Relaxed structures from a DFT study of Hf on Ga's site in GaP (F-43m)

They can include metastable forms and reference structures, such as a clean host or a free molecule. Learned potentials proposed many of the starting structures, and made any amorphous part.

A periodic cell (Ga127HfP128, charge +1), relaxed in DD-r2SCAN (10.7% exact exchange):
256
Lattice="-10.8878 10.8878 10.8878 10.8878 -10.8878 10.8878 10.8878 10.8878 -10.8878" pbc="T T T"
Ga 10.865 8.121 -8.121
Ga 8.121 10.865 -8.121
P 6.802 6.803 -6.803
P 12.253 6.787 -6.787
P 9.523 9.524 -6.792
P 6.786 12.254 -6.787
Ga 5.441 5.442 -5.442
Ga 10.882 5.431 -5.431
Ga 8.157 8.158 -5.432
Ga 5.43 10.883 -5.431
P 6.806 4.084 -4.083
P 12.249 4.078 -4.077
P 4.083 6.807 -4.083
P 9.526 6.802 -4.079
P 6.802 9.527 -4.079
P 4.077 12.249 -4.077
Ga 5.452 2.722 -2.722
Ga 10.886 2.719 -2.719
Ga 16.319 2.73 -2.73
Ga 8.165 5.442 -2.718
Ga 13.606 5.446 -2.722
Ga 2.721 5.453 -2.722
Ga 5.442 8.166 -2.718
Ga 10.886 8.165 -2.718
Ga 2.718 10.887 -2.719
Ga 8.164 10.886 -2.718
Ga 5.445 13.606 -2.722
Ga 2.729 16.32 -2.73
P 1.435 1.436 -1.436
P 6.808 1.361 -1.361
P 12.248 1.36 -1.36
P 17.679 1.364 -1.364
P 4.101 4.101 -1.366
P 9.527 4.082 -1.36
P 14.966 4.085 -1.361
P 1.361 6.809 -1.361
P 6.81 6.81 -1.361
P 12.247 6.805 -1.36
P 4.082 9.528 -1.36
P 9.527 9.528 -1.36
P 1.359 12.248 -1.36
P 6.805 12.248 -1.36
P 4.085 14.967 -1.361
P 1.363 17.68 -1.364
Hf -0.001 0 0
Ga 5.456 0 0
Ga 10.887 0 0
Ga 16.318 0 0
Ga 8.169 2.723 0.002
Ga 13.606 2.723 -0.001
Ga 2.766 2.767 0.023
Ga 10.887 5.444 0
Ga -0.001 5.457 0
Ga 5.456 5.457 0.005
Ga 2.722 8.169 0.002
Ga 8.168 8.169 0.001
Ga -0.001 10.888 0
Ga 5.443 10.888 0
Ga 2.722 13.606 -0.001
Ga -0.001 16.319 0
P 1.435 -1.436 1.436
P 6.808 -1.361 1.362
P 12.248 -1.36 1.36
P 17.679 -1.364 1.364
P -1.436 1.436 1.436
P 4.095 1.364 1.364
P 9.527 1.36 1.36
P 14.966 1.361 1.362
P 1.363 4.096 1.364
P 6.808 4.085 1.361
P 12.247 4.082 1.36
P -1.362 6.809 1.362
P 4.085 6.809 1.361
P 9.527 6.805 1.36
P 1.359 9.527 1.36
P 6.805 9.528 1.36
P -1.361 12.248 1.36
P 4.082 12.248 1.36
P 1.361 14.967 1.362
P -1.364 17.68 1.364
Ga 5.452 -2.722 2.722
Ga 10.886 -2.719 2.719
Ga 16.319 -2.73 2.73
Ga 8.169 0.001 2.723
Ga 13.606 -0.001 2.723
Ga 5.455 2.73 2.73
Ga 10.888 2.719 2.719
Ga 16.322 2.722 2.722
Ga 8.169 5.446 2.722
Ga 13.609 5.442 2.719
Ga -2.723 5.453 2.722
Ga 2.729 5.456 2.73
Ga 0.001 8.169 2.723
Ga 5.445 8.169 2.722
Ga 10.889 8.165 2.719
Ga -2.719 10.887 2.719
Ga 2.718 10.889 2.719
Ga 8.164 10.889 2.719
Ga -0.002 13.606 2.723
Ga 5.442 13.61 2.719
Ga -2.73 16.32 2.73
Ga 2.721 16.323 2.722
Ga 2.766 0.023 2.767
Ga 0.022 2.767 2.767
P 6.806 -4.084 4.084
P 12.248 -4.078 4.078
P 4.101 -1.366 4.101
P 9.527 -1.36 4.083
P 14.966 -1.361 4.086
P 1.363 1.364 4.096
P 6.808 1.361 4.086
P 12.247 1.36 4.083
P -1.367 4.101 4.101
P 4.084 4.085 4.085
P 9.526 4.078 4.078
P 14.968 4.084 4.084
P -4.084 6.807 4.084
P 1.36 6.809 4.086
P 6.804 6.804 4.081
P 12.248 6.802 4.079
P -1.361 9.528 4.083
P 4.077 9.527 4.078
P 9.526 9.526 4.079
P -4.078 12.249 4.078
P 1.359 12.248 4.083
P 6.802 12.249 4.079
P -1.362 14.967 4.086
P 4.083 14.969 4.084
Ga 5.441 -5.442 5.442
Ga 10.882 -5.431 5.431
Ga 8.165 -2.718 5.442
Ga 13.606 -2.722 5.446
Ga 10.887 0 5.444
Ga 8.169 2.722 5.446
Ga 13.609 2.718 5.442
Ga -5.442 5.442 5.442
Ga 5.446 5.446 5.446
Ga 10.892 5.431 5.431
Ga -2.719 8.166 5.442
Ga 2.721 8.169 5.446
Ga 8.165 8.166 5.435
Ga -5.432 10.883 5.431
Ga -0.001 10.888 5.444
Ga 5.43 10.893 5.431
Ga -2.722 13.606 5.446
Ga 2.718 13.61 5.442
Ga 2.721 -2.722 5.453
Ga -0.001 0 5.457
Ga 5.456 0.005 5.457
Ga -2.723 2.722 5.453
Ga 2.729 2.73 5.456
Ga 0.004 5.457 5.457
P 6.802 -6.803 6.803
P 12.253 -6.787 6.787
P 4.083 -4.084 6.807
P 9.526 -4.079 6.803
P 1.361 -1.362 6.809
P 6.81 -1.361 6.81
P 12.247 -1.36 6.806
P -1.362 1.361 6.809
P 4.085 1.361 6.809
P 9.527 1.36 6.806
P -4.084 4.084 6.807
P 1.36 4.085 6.809
P 6.804 4.081 6.804
P 12.248 4.079 6.803
P -6.804 6.803 6.803
P -1.362 6.81 6.81
P 4.08 6.804 6.804
P 9.521 6.787 6.787
P -4.08 9.527 6.803
P 1.36 9.528 6.806
P 6.786 9.522 6.787
P -1.361 12.248 6.806
P 4.078 12.249 6.803
P -6.787 12.254 6.787
Ga 10.865 -8.121 8.121
Ga 10.91 8.121 8.121
Ga -8.122 10.865 8.121
Ga 8.121 10.911 8.121
Ga 8.157 -5.432 8.158
Ga 5.442 -2.718 8.166
Ga 10.886 -2.718 8.165
Ga 2.722 0.001 8.169
Ga 8.168 0.001 8.169
Ga 0.001 2.723 8.169
Ga 5.445 2.722 8.17
Ga 10.889 2.718 8.165
Ga -2.719 5.442 8.166
Ga 2.721 5.446 8.17
Ga 8.165 5.435 8.166
Ga -5.433 8.158 8.158
Ga 0.001 8.169 8.169
Ga 5.435 8.166 8.166
Ga -2.719 10.886 8.165
Ga 2.718 10.889 8.165
P 9.523 -6.792 9.524
P 6.802 -4.079 9.527
P 4.082 -1.36 9.528
P 9.527 -1.361 9.528
P 1.359 1.36 9.527
P 6.805 1.36 9.528
P -1.361 4.082 9.528
P 4.077 4.078 9.527
P 9.526 4.079 9.526
P -4.08 6.802 9.527
P 1.36 6.805 9.528
P 6.786 6.787 9.522
P -6.792 9.524 9.524
P -1.361 9.528 9.528
P 4.078 9.526 9.526
P 9.452 9.452 9.452
Ga 8.121 -8.121 10.865
Ga 5.43 -5.431 10.883
Ga 2.718 -2.719 10.887
Ga 8.164 -2.718 10.886
Ga -0.001 0 10.888
Ga 5.443 0 10.888
Ga -2.719 2.719 10.887
Ga 2.718 2.719 10.889
Ga 8.164 2.718 10.889
Ga -5.432 5.431 10.883
Ga -0.001 5.444 10.888
Ga 5.43 5.431 10.893
Ga -8.122 8.121 10.865
Ga 8.121 8.121 10.911
Ga -2.719 8.165 10.886
Ga 2.718 8.165 10.889
P 4.077 -4.078 12.249
P 1.359 -1.36 12.248
P 6.805 -1.36 12.248
P -1.361 1.36 12.248
P 4.082 1.36 12.248
P -4.078 4.078 12.249
P 1.359 4.082 12.248
P 6.802 4.079 12.249
P -1.361 6.805 12.248
P 4.078 6.802 12.249
P 6.786 -6.787 12.254
P -6.787 6.787 12.254
Ga 5.445 -2.722 13.606
Ga 2.722 -0.001 13.606
Ga -0.002 2.723 13.606
Ga 5.442 2.718 13.61
Ga -2.722 5.446 13.606
Ga 2.718 5.442 13.61
P 4.085 -1.361 14.967
P 1.361 1.361 14.967
P -1.362 4.085 14.967
P 4.083 4.084 14.969
Ga 2.729 -2.73 16.32
Ga -0.001 0 16.319
Ga -2.73 2.73 16.32
Ga 2.721 2.722 16.323
P 1.363 -1.364 17.68
P -1.364 1.364 17.68

A periodic cell (Ga127HfP128, net moment 1 μB), relaxed in DD-r2SCAN (10.7% exact exchange):
256
Lattice="-10.8878 10.8878 10.8878 10.8878 -10.8878 10.8878 10.8878 10.8878 -10.8878" pbc="T T T"
P 9.439 12.311 -9.44
Ga 10.883 8.146 -8.131
Ga 8.115 10.893 -8.116
P 6.803 6.807 -6.804
P 12.252 6.794 -6.783
P 9.519 9.529 -6.794
P 6.767 12.254 -6.767
Ga 5.444 5.445 -5.445
Ga 10.886 5.437 -5.432
Ga 8.161 8.166 -5.437
Ga 5.419 10.886 -5.42
Ga 8.159 13.61 -5.433
P 6.81 4.086 -4.086
P 12.248 4.078 -4.077
P 4.082 6.804 -4.082
P 9.526 6.805 -4.079
P 6.798 9.526 -4.077
P 9.524 12.248 -4.079
P 4.067 12.251 -4.067
Ga 10.887 2.719 -2.719
Ga 2.722 5.441 -2.723
Ga 8.168 5.445 -2.72
Ga 13.608 5.443 -2.72
Ga 5.44 8.164 -2.718
Ga 10.887 8.167 -2.72
Ga 2.712 10.887 -2.712
Ga 8.162 10.887 -2.719
Ga 5.439 13.611 -2.718
Ga 2.721 16.337 -2.721
P 12.248 1.359 -1.36
P 4.104 4.094 -1.365
P 9.527 4.082 -1.36
P 14.967 4.083 -1.361
P 1.36 6.798 -1.36
P 6.81 6.81 -1.36
P 12.247 6.806 -1.36
P 4.078 9.525 -1.358
P 9.527 9.529 -1.36
P 6.802 12.249 -1.359
P 1.356 12.253 -1.356
P 4.081 14.975 -1.359
P 1.36 17.701 -1.36
Hf -0.001 0 0
Ga 5.449 0 0
Ga 10.887 0 0
Ga 16.325 0 0
Ga 2.756 2.742 0.004
Ga 8.167 2.721 0
Ga 13.607 2.721 0
Ga 19.018 2.742 -0.004
Ga -0.001 5.436 0
Ga 10.887 5.444 0
Ga 5.455 5.451 0.001
Ga 16.319 5.451 -0.001
Ga 2.72 8.161 0
Ga 8.168 8.169 0.001
Ga -0.001 10.888 0
Ga 5.44 10.888 0
Ga 2.72 13.614 0
Ga -0.001 16.339 0
P 1.448 -1.423 1.448
P 6.808 -1.36 1.363
P 12.248 -1.359 1.361
P 17.681 -1.359 1.368
P 4.094 1.359 1.368
P 9.527 1.359 1.361
P 14.966 1.36 1.363
P 1.36 4.074 1.361
P 6.808 4.083 1.361
P 12.248 4.082 1.36
P 17.67 4.094 1.365
P -1.361 6.798 1.361
P 4.081 6.801 1.359
P 9.527 6.806 1.36
P 1.356 9.523 1.357
P 6.802 9.527 1.36
P -1.357 12.253 1.357
P 4.078 12.251 1.359
P 1.36 14.978 1.361
P -1.361 17.701 1.361
Ga 5.454 -2.722 2.728
Ga 10.887 -2.719 2.72
Ga 16.324 -2.722 2.726
Ga 8.168 0 2.725
Ga 13.607 0 2.725
Ga 5.45 2.722 2.726
Ga 10.888 2.719 2.72
Ga 16.32 2.722 2.728
Ga -2.724 5.441 2.723
Ga 2.721 5.439 2.721
Ga 8.167 5.443 2.72
Ga 13.607 5.445 2.721
Ga -0.001 8.161 2.72
Ga 5.439 8.164 2.718
Ga 10.887 8.167 2.721
Ga -2.713 10.887 2.713
Ga 2.712 10.889 2.713
Ga 8.162 10.888 2.72
Ga 0 13.614 2.72
Ga 5.441 13.611 2.718
Ga -2.722 16.337 2.721
Ga 2.723 16.335 2.723
Ga 2.771 -0.005 2.772
Ga 0.003 2.742 2.757
P 6.811 -4.086 4.087
P 12.248 -4.078 4.077
P 4.12 -1.366 4.121
P 9.528 -1.361 4.086
P 14.964 -1.362 4.089
P 1.368 1.359 4.094
P 6.81 1.362 4.089
P 12.247 1.361 4.086
P -1.366 4.094 4.105
P 4.083 4.08 4.084
P 9.527 4.078 4.077
P 14.964 4.086 4.087
P -4.083 6.804 4.083
P 1.359 6.801 4.082
P 6.801 6.802 4.077
P 12.248 6.805 4.08
P -1.359 9.525 4.079
P 4.067 9.524 4.068
P 9.524 9.528 4.079
P 6.798 12.25 4.077
P -4.068 12.251 4.068
P 1.358 12.251 4.079
P -1.36 14.975 4.082
P 4.082 14.972 4.083
Ga 5.444 -5.445 5.445
Ga 8.17 -2.724 5.448
Ga 13.605 -2.724 5.447
Ga 10.887 0 5.447
Ga 8.169 2.724 5.447
Ga 13.605 2.724 5.448
Ga -5.446 5.445 5.445
Ga 5.442 5.443 5.443
Ga 10.888 5.437 5.432
Ga -2.719 8.164 5.441
Ga 2.717 8.164 5.44
Ga 8.159 8.166 5.433
Ga -5.42 10.886 5.42
Ga -0.001 10.888 5.441
Ga 5.419 10.89 5.42
Ga -2.718 13.611 5.44
Ga 2.718 13.611 5.441
Ga 8.161 13.61 5.437
Ga 2.728 -2.722 5.455
Ga -0.001 0 5.45
Ga 5.468 0.002 5.468
Ga 2.725 2.722 5.451
Ga 0 5.451 5.456
P 4.086 -4.086 6.811
P 9.528 -4.087 6.806
P 1.362 -1.36 6.809
P 6.82 -1.363 6.82
P 12.246 -1.363 6.809
P 4.088 1.362 6.811
P 9.529 1.363 6.809
P -4.087 4.086 6.811
P 1.361 4.082 6.809
P 6.805 4.084 6.805
P 12.247 4.087 6.806
P -6.805 6.807 6.804
P -1.361 6.81 6.811
P 4.076 6.802 6.801
P 9.522 6.794 6.783
P -4.077 9.526 6.799
P 1.359 9.527 6.802
P 6.767 9.522 6.768
P -1.36 12.249 6.803
P 4.076 12.25 6.799
P 9.519 12.247 6.794
P -6.768 12.254 6.768
P 6.804 14.968 6.804
Ga 10.891 8.146 8.132
Ga -8.117 10.893 8.116
Ga 8.115 10.883 8.116
Ga 8.166 -5.449 8.167
Ga 5.447 -2.723 8.17
Ga 10.887 -2.726 8.168
Ga 2.725 0 8.168
Ga 8.175 0.001 8.176
Ga -0.001 2.721 8.168
Ga 5.446 2.723 8.17
Ga 10.887 2.726 8.168
Ga -2.721 5.444 8.168
Ga 2.719 5.443 8.168
Ga 8.164 5.447 8.165
Ga -5.437 8.166 8.162
Ga 0 8.169 8.169
Ga 5.432 8.166 8.16
Ga -2.72 10.887 8.163
Ga 2.719 10.888 8.163
Ga -5.434 13.61 8.16
Ga 5.436 13.61 8.162
P 9.439 9.465 9.44
P -9.44 12.311 9.44
P 9.527 -6.814 9.528
P 6.806 -4.087 9.529
P 4.085 -1.361 9.528
P 9.531 -1.365 9.531
P 1.36 1.359 9.527
P 6.808 1.363 9.529
P -1.361 4.082 9.528
P 4.076 4.078 9.527
P 9.527 4.09 9.527
P -4.08 6.805 9.527
P 1.36 6.806 9.528
P 6.782 6.793 9.523
P -6.794 9.529 9.52
P -1.361 9.529 9.527
P 4.078 9.528 9.525
P -4.08 12.248 9.525
P 6.793 12.247 9.52
Ga 2.719 -2.718 10.887
Ga 8.167 -2.726 10.888
Ga -0.001 0 10.888
Ga 5.447 0 10.888
Ga -2.72 2.719 10.887
Ga 2.719 2.718 10.889
Ga 8.167 2.726 10.888
Ga -5.433 5.437 10.887
Ga -0.001 5.444 10.888
Ga 5.431 5.437 10.889
Ga -8.132 8.146 10.884
Ga 8.13 8.146 10.892
Ga -2.721 8.167 10.888
Ga 2.72 8.167 10.888
P 4.077 -4.078 12.249
P 1.36 -1.359 12.249
P 6.808 -1.363 12.247
P -1.361 1.359 12.249
P 4.085 1.361 12.248
P -4.078 4.078 12.249
P 1.36 4.082 12.248
P 6.806 4.087 12.247
P -1.361 6.806 12.248
P 4.079 6.805 12.249
P -6.784 6.793 12.253
Ga 5.446 -2.723 13.606
Ga 2.725 0 13.608
Ga -0.001 2.721 13.608
Ga 5.447 2.724 13.606
Ga -2.72 5.443 13.608
Ga 2.72 5.444 13.608
P 4.088 -1.362 14.965
P 1.362 1.36 14.967
P -1.362 4.082 14.967
P 4.086 4.086 14.965
Ga 2.725 -2.722 16.325
Ga -0.001 0 16.326
Ga 2.728 2.722 16.321
Ga -0.001 5.451 16.32
P 1.368 -1.359 17.682
P 1.365 4.094 17.671
Ga -0.004 2.742 19.02

A periodic cell (Ga127HfP128, charge -1, net moment 2 μB), relaxed in DD-r2SCAN (10.7% exact exchange):
256
Lattice="-10.8878 10.8878 10.8878 10.8878 -10.8878 10.8878 10.8878 10.8878 -10.8878" pbc="T T T"
P 6.815 6.816 -6.805
P 12.247 6.806 -6.805
P 9.53 9.53 -6.807
P 6.805 12.248 -6.805
Ga 10.887 5.444 -5.444
Ga 5.459 5.459 -5.446
Ga 8.172 8.173 -5.444
Ga 5.443 10.888 -5.444
P 6.804 4.084 -4.083
P 12.249 4.082 -4.084
P 4.083 6.805 -4.083
P 9.527 6.806 -4.082
P 6.805 9.528 -4.082
Ga 16.328 2.726 -2.717
Ga 8.165 5.441 -2.724
Ga 13.606 5.446 -2.721
Ga 5.441 8.165 -2.724
Ga 10.886 8.166 -2.718
Ga 8.166 10.887 -2.718
Ga 5.446 13.607 -2.721
Ga 2.726 16.328 -2.717
P 1.361 1.362 -1.362
P 6.804 1.361 -1.36
P 12.249 1.36 -1.362
P 4.08 4.081 -1.363
P 9.526 4.072 -1.372
P 14.965 4.086 -1.358
P 1.36 6.805 -1.36
P 6.801 6.802 -1.366
P 12.248 6.804 -1.361
P 4.071 9.526 -1.372
P 9.526 9.527 -1.358
P 6.804 12.248 -1.361
P 4.086 14.966 -1.358
P 17.665 1.365 -1.333
P 1.364 17.665 -1.333
Ga 5.459 -0.002 0.016
Ga 10.887 0 0
Ga 16.316 0.002 0.016
Ga 2.717 2.717 -0.004
Ga 8.165 2.719 -0.002
Ga 13.606 2.722 0.003
Ga 5.44 5.44 -0.003
Ga 10.885 5.429 -0.015
Ga -0.003 5.459 0.016
Ga 2.719 8.165 -0.002
Ga 8.161 8.161 -0.003
Ga -0.001 10.888 0
Ga 5.428 10.885 -0.015
Ga 2.722 13.607 0.003
Ga 0.002 16.316 0.016
P 9.522 6.778 1.334
P 6.777 9.523 1.334
P 6.815 -1.362 1.372
P 12.247 -1.362 1.362
P 17.691 -1.361 1.361
P 4.083 1.361 1.361
P 9.527 1.361 1.362
P 14.959 1.361 1.372
P 1.36 4.084 1.361
P 6.801 4.078 1.358
P 12.248 4.083 1.361
P -1.362 6.816 1.372
P 4.078 6.802 1.358
P 1.361 9.528 1.362
P -1.362 12.248 1.362
P 4.082 12.248 1.361
P 1.361 14.959 1.372
P -1.361 17.692 1.361
Ga 5.446 -2.723 2.725
Ga 16.334 -2.719 2.722
Ga 2.721 -0.001 2.719
Ga 8.172 0 2.729
Ga 13.602 0 2.729
Ga 19.054 0.001 2.719
Ga -0.002 2.721 2.719
Ga 5.441 2.719 2.722
Ga 10.886 2.725 2.723
Ga 16.329 2.722 2.725
Ga -2.723 5.446 2.725
Ga 2.719 5.441 2.722
Ga 8.161 5.44 2.718
Ga 13.605 5.448 2.727
Ga 10.872 8.14 2.696
Ga -0.001 8.173 2.729
Ga 5.44 8.161 2.718
Ga 2.725 10.887 2.723
Ga 8.139 10.873 2.696
Ga 0 13.603 2.729
Ga 5.448 13.605 2.727
Ga -2.72 16.334 2.722
Ga 2.722 16.329 2.725
Ga 0 19.054 2.719
P 9.453 9.453 4.01
P 6.804 -4.083 4.084
P 4.081 -1.36 4.083
P 9.53 -1.363 4.087
P 14.969 -1.362 4.084
P 1.357 1.358 4.081
P 6.805 1.361 4.084
P 12.245 1.363 4.087
P -1.36 4.082 4.083
P 4.071 4.072 4.083
P 9.526 4.086 4.083
P 14.971 4.083 4.084
P -4.084 6.804 4.084
P 1.361 6.806 4.084
P 6.777 6.777 4.079
P 12.249 6.806 4.083
P -1.364 9.53 4.087
P 4.085 9.527 4.083
P 1.363 12.245 4.087
P 6.806 12.249 4.083
P -1.362 14.97 4.084
P 4.082 14.971 4.084
Ga 5.428 -5.429 5.446
Ga 2.714 -2.715 5.444
Ga 8.166 -2.725 5.445
Ga 13.609 -2.725 5.443
Ga -0.001 0 5.444
Ga 5.443 0 5.444
Ga 10.887 0 5.444
Ga -2.716 2.715 5.444
Ga 2.714 2.715 5.444
Ga 8.166 2.725 5.443
Ga 13.609 2.725 5.445
Ga -5.429 5.429 5.446
Ga -0.001 5.444 5.444
Ga 5.428 5.429 5.442
Ga 10.887 5.452 5.444
Ga 8.139 8.14 5.429
Ga -2.726 8.166 5.445
Ga 2.725 8.166 5.443
Ga -0.001 10.888 5.444
Ga 5.451 10.888 5.444
Ga -2.726 13.609 5.443
Ga 2.725 13.609 5.445
P 6.777 -6.778 6.809
P 12.249 -6.807 6.806
P 4.071 -4.072 6.806
P 9.526 -4.086 6.805
P 1.357 -1.358 6.807
P 6.805 -1.362 6.804
P 12.245 -1.363 6.802
P -1.358 1.358 6.807
P 4.081 1.36 6.806
P 9.53 1.363 6.802
P 14.969 1.361 6.804
P -4.072 4.072 6.806
P 1.359 4.082 6.806
P 6.804 4.083 6.805
P 12.248 4.086 6.805
P -6.778 6.777 6.809
P -1.362 6.806 6.804
P 4.082 6.804 6.805
P 9.526 6.806 6.806
P -4.086 9.527 6.805
P 1.363 9.53 6.802
P 6.806 9.526 6.806
P -6.807 12.249 6.806
P -1.364 12.245 6.802
P 4.085 12.249 6.805
Ga 10.872 -8.14 8.192
Ga 8.161 -5.44 8.17
Ga 13.605 -5.448 8.162
Ga 5.441 -2.719 8.167
Ga 10.886 -2.725 8.166
Ga 2.721 0.001 8.17
Ga 8.172 0 8.159
Ga 13.602 0 8.159
Ga 0 2.721 8.17
Ga 5.446 2.722 8.163
Ga 10.888 2.725 8.166
Ga -2.72 5.441 8.167
Ga 2.722 5.446 8.163
Ga 8.17 5.448 8.162
Ga 10.902 8.14 8.192
Ga -5.441 8.161 8.17
Ga 0 8.173 8.159
Ga 5.448 8.17 8.162
Ga -8.14 10.873 8.192
Ga -2.726 10.887 8.166
Ga 2.725 10.889 8.166
Ga 8.139 10.903 8.192
Ga -5.449 13.605 8.162
Ga -0.001 13.603 8.159
P 6.801 -4.078 9.53
P 4.083 -1.361 9.527
P 9.527 -1.362 9.526
P 1.36 1.361 9.53
P 6.815 1.361 9.516
P 12.247 1.361 9.526
P -1.361 4.084 9.527
P 4.086 4.086 9.522
P 9.527 4.083 9.528
P -4.079 6.802 9.53
P 1.361 6.816 9.516
P 6.806 6.807 9.525
P -1.362 9.528 9.526
P 4.082 9.527 9.528
P 9.526 9.526 9.526
P 9.522 -6.778 9.554
P -6.778 9.523 9.554
Ga 8.161 -8.162 10.892
Ga 5.44 -5.441 10.892
Ga 2.717 -2.718 10.892
Ga 8.165 -2.719 10.89
Ga -0.001 0 10.896
Ga 5.459 0.002 10.873
Ga -2.718 2.717 10.892
Ga 2.726 2.726 10.885
Ga 8.168 2.722 10.886
Ga -5.441 5.44 10.892
Ga 5.447 5.447 10.885
Ga 0.002 5.459 10.873
Ga -8.162 8.161 10.892
Ga -2.72 8.165 10.89
Ga 2.722 8.169 10.886
Ga 8.17 8.17 10.884
P 9.526 -9.527 12.246
P 6.804 -1.361 12.248
P 4.11 1.365 12.222
P 1.364 4.11 12.222
P 6.809 4.086 12.246
P -1.361 6.805 12.248
P 4.086 6.81 12.246
P -9.527 9.527 12.246
P 6.801 -6.802 12.254
P 4.08 -4.081 12.251
P 1.361 -1.362 12.251
P -1.362 1.362 12.251
P -4.082 4.081 12.251
P -6.802 6.802 12.254
Ga 5.439 -2.718 13.615
Ga 2.748 0.015 13.584
Ga 8.162 0.001 13.611
Ga 0.015 2.748 13.584
Ga 5.447 2.726 13.606
Ga -2.718 5.439 13.615
Ga 2.726 5.447 13.606
Ga 0 8.162 13.611
P 1.434 1.435 14.897
P 4.081 -1.362 14.97
P 6.802 1.361 14.971
P -1.362 4.081 14.97
P 4.11 4.11 14.967
P 1.36 6.802 14.971
Ga 2.748 -2.748 16.347
Hf -0.001 0 16.332
Ga 5.435 0 16.332
Ga -2.749 2.748 16.347
Ga 2.748 2.748 16.317
Ga -0.001 5.436 16.332
P 1.434 -1.435 17.767
P -1.435 1.435 17.767
Ga -0.001 0 21.768
